Calculated properties

Calculations on an O atom (bonded to 3 In; 2.97 Å from the defect) at an O vacancy holding one H (charge +1; as H on metal; the missing O was bonded to 3 In and 1 Zn; nearest metals Zn at 2.0 Å, In at 2.0 Å, In at 2.7 Å, In at 3.1 Å and Ga at 3.3 Å) in a-InGaZnO₄ (cooling rate 3 K/ps) with DFT (r2SCAN) (remark: such values missed their lab check; a learned potential made the glass) yield a C_Q (e²qQ/h) of ¹⁷O of 3.76 MHz and an EFG tensor asymmetry of 0.37.
With LAK on r²SCAN geometries, we obtain for an O atom (bonded to 2 In and 2 Zn at 1.98 to 2.13 Å) in amorphous oxide with a metal composition of In:Ga:Zn = 4:2:3 (defect-free, melt-quenched sample 4) (remark: such values missed their lab check; a learned potential made the glass) a C_Q (e²qQ/h) of ¹⁷O of 2.92 MHz.
Calculations on an O atom (bonded to 4 Zn; 1.93 Å from the defect) at interstitial H (charge +1; as a hydroxyl; nearest metals Zn at 2.5 Å, Zn at 2.5 Å, Zn at 2.5 Å, Zn at 2.6 Å and Zn at 2.7 Å) in amorphous indium-zinc oxide (1:5 In:Zn) with HSE06 on r²SCAN geometries (remark: such values missed their lab check; a learned potential made the glass) yield a C_Q (e²qQ/h) of ¹⁷O of -2.13 MHz.
With r²SCAN with semicore states, we obtain for an O atom (bonded to 2 Ga and 1 Zn at 1.82 to 1.98 Å) (the lower in coupling of 2 such) in amorphous gallium-zinc oxide (1:1 Ga:Zn) (defect-free, melt-quenched sample 2) (remark: such values missed their lab check; a learned potential made the glass) a C_Q (e²qQ/h) of ¹⁷O of 4.45 MHz.
Calculations on an O atom (bonded to 2 In, 1 Ga and 1 Zn at 1.87 to 2.43 Å) in amorphous oxide with a metal composition of In:Ga:Zn = 2:1:1 (defect-free, melt-quenched sample 3) with r²SCAN with semicore states (remark: such values missed their lab check; a learned potential made the glass) yield a C_Q (e²qQ/h) of ¹⁷O of -2.73 MHz.
With DFT (r2SCAN), we obtain for an O atom (bonded to 1 Ga and 3 Zn; 2.82 Å from the defect) at an O vacancy (charge 0; the missing O was bonded to 1 In, 1 Ga and 2 Zn; nearest metals Ga at 1.4 Å, Zn at 1.4 Å, In at 2.5 Å, Zn at 2.7 Å and Zn at 3.4 Å) in amorphous In-Ga-Zn oxide (In:Ga:Zn = 1:3:2) (remark: such values missed their lab check; a learned potential made the glass) a C_Q (e²qQ/h) of ¹⁷O of -2.64 MHz and an EFG tensor asymmetry of 0.80.
With r²SCAN with semicore states, we obtain for an O atom (bonded to 4 In at 2.11 to 2.40 Å) in amorphous oxide with a metal composition of In:Ga:Zn = 3:1:1 (defect-free, melt-quenched sample 3) (remark: such values missed their lab check; a learned potential made the glass) a C_Q (e²qQ/h) of ¹⁷O of 3.00 MHz.
Calculations on an O atom (bonded to 2 In, 1 Ga and 1 Zn; 3.47 Å from the defect) at interstitial H (charge +1; as a hydroxyl; nearest metals In at 2.7 Å, In at 2.8 Å, In at 2.9 Å, In at 2.9 Å and In at 3.0 Å) in amorphous In-Ga-Zn oxide (In:Ga:Zn = 2:3:1) with DFT (r2SCAN) (remark: such values missed their lab check; a learned potential made the glass) yield a C_Q (e²qQ/h) of ¹⁷O of -1.41 MHz and an EFG tensor asymmetry of 0.61.
With HSE06 on r²SCAN geometries, we obtain for an O atom (bonded to 1 In, 2 Ga and 1 Zn; 2.91 Å from the defect) at interstitial H (charge -1; as a hydroxyl; nearest metals Ga at 2.4 Å, Zn at 2.6 Å, Zn at 2.6 Å, In at 2.8 Å and Ga at 2.9 Å) in amorphous In-Ga-Zn oxide (In:Ga:Zn = 2:2:1) (remark: such values missed their lab check; a learned potential made the glass; it may ionize in a larger cell; metals trap two of the electrons, and in HSE06 such forms are almost never as stable as charge +1) a C_Q (e²qQ/h) of ¹⁷O of 2.99 MHz.
With HSE06 on r²SCAN geometries, we obtain for an O atom (bonded to 3 In and 1 Ga; 3.47 Å from the defect) at interstitial H (charge +1; as a hydroxyl; nearest metals Ga at 2.5 Å, In at 2.7 Å, Ga at 2.9 Å, Ga at 3.2 Å and In at 3.2 Å) in amorphous indium-gallium oxide (3:1 In:Ga) (remark: such values missed their lab check; a learned potential made the glass; the sign means little, as η is near 1) a C_Q (e²qQ/h) of ¹⁷O of -2.27 MHz.
Calculations on an O atom (bonded to 1 In and 3 Zn; to 2 In and 2 Zn without the defect; 2.93 Å from the defect) at interstitial H (charge -1; as H on metal; nearest metals Zn at 1.7 Å, Zn at 1.7 Å, In at 3.0 Å, In at 3.2 Å and Ga at 3.3 Å) in amorphous oxide with a metal composition of In:Ga:Zn = 3:1:2 with LAK on r²SCAN geometries (remark: such values missed their lab check; a learned potential made the glass; the structure isn't a minimum in HSE06; usually not the lowest form at this charge; includes a lasting rearrangement of the glass) yield a C_Q (e²qQ/h) of ¹⁷O of 3.08 MHz.
With DFT (r2SCAN), we obtain for an O atom (bonded to 1 Ga and 2 Zn; 3.11 Å from the defect) at interstitial H (charge -1; as a hydroxyl; nearest metals Zn at 2.2 Å, Zn at 2.4 Å, Zn at 2.4 Å, Ga at 2.6 Å and In at 2.9 Å) in amorphous In-Ga-Zn oxide (In:Ga:Zn = 1:1:4) (remark: such values missed their lab check; a learned potential made the glass; it may ionize in a larger cell; metals trap two of the electrons, and in HSE06 such forms are almost never as stable as charge +1) a C_Q (e²qQ/h) of ¹⁷O of 3.97 MHz and an EFG tensor asymmetry of 0.12.